First-principles data

r²SCAN gives tetragonal zinc titanium nitride (P-4m2) a K0 of 176 GPa.

r2SCAN+rVV10 predicts that trigonal CrGe3Te5 (P3m1) has a K0 of 36 GPa.